First-principles data

compound, symmetry, system, method, D(E) averaged from about 0.4 eV below to about 0.4 eV above EF [states/eV per atom]
La5Si2Sb, Fmmm, "Ge_Si, site fraction 1/8", r²SCAN, 1.092